DFT results

With DFT (PBEsol), we obtain for the nonpolar orthorhombic Pbcn polymorph of Hf0.5Zr0.5O2 at cation fractions of 6.25% Al and 6.25% Ta (fully relaxed Hf14Zr14Al2Ta2O64 supercell, one special quasi-random structure) (remark: not checked against measurements) a calculated energy band gap (counting any defect levels) of 4.06 eV.

Calculations on wurtzite Al0.75Sc0.25N with Zr on 18.8% of the cation sites and compensating vacancies on 6.25% of the cation sites (stress-free, one quasi-random Al24Sc12Zr9N48 cell) with HSE06 on r²SCAN+rVV10 geometries (remark: this method missed its lab check) yield a calculated energy band gap (counting any defect levels) of 2.97 eV.

With HSE06 on r²SCAN+rVV10 geometries, we obtain for B1-phase AlN with Mg occupying 8.33% and Si occupying 8.33% of cation sites (fully relaxed Al40Mg4Si4N48 supercell, one special quasi-random structure) (remark: this method missed its lab check) a calculated energy band gap (counting any defect levels) of 5.20 eV.

With HSE06 on r²SCAN+rVV10 geometries, we obtain for wurtzite-type AlN with indium on 8.33% of the cation sites, segregated to every second (0001) plane (mechanically free, Al44In4N48 cell, homogeneous polarity inversion along the layered hexagonal pathway) a calculated energy band gap (at the transition state) of 4.04 eV.